DFT results

formula; symmetry; system; method; result; expt.
wurtzite aluminum phosphide; -; at 3 GPa; PBEsol; "lowest optical phonon frequency at Γ (imaginary shown as negative) 92.59 cm⁻¹; direction-averaged lattice contribution to the thermal conductivity at 300 K 73.08 W/m·K; lattice thermal conductivity perpendicular to the c axis at 300 K 72.62 W/m·K; phonon thermal conductivity along the c-axis at 300 K 74.02 W/m·K; orientation-averaged phonon thermal conductivity at 300 K for isotopically pure material 73.08 W/m·K"; "AlP (sphalerite, F-43m) at ambient pressure: thermal conductivity = 92 W/(m K) (300 K); AlP (zincblende, F-43m) at ambient pressure: thermal conductivity = 90 W/(m K) (298 K)"
LaLuS3; No. 63; -; PBEsol; calculated band gap Eg 0.5 eV; -
Cd2N4PTl; No. 31; -; SOGGA11-X; calculated minimum direct band gap 2.655 eV; -
zinc-blende beryllium sulfide; No. 216; -2% axial strain in the [110] direction; PET-OMat-S+D3(BJ) (machine-learned potential); "strain energy 3.203 meV/atom; σ_uniaxial (tensile > 0) -3.688 GPa"; -